[rev-vdW-DF2] *CH3C(C)C(CH3)CHO → *CH3C(C)C(CH3)CO + *H over Ru(10-15) (remark: not checked against measurements): ΔE_rxn (species adsorbed separately) = -0.44 eV